[r2SCAN] In5N3As2 in I4/mmm, at 12 GPa: cell length a = 3.562 Å, c-axis length = 24.63 Å, density = 8.138 g cm⁻³, ⟨d_NN⟩ = 2.335 Å, minimum first-shell distance around N = 2.149 Å, d_max from N to its first coordination shell = 2.519 Å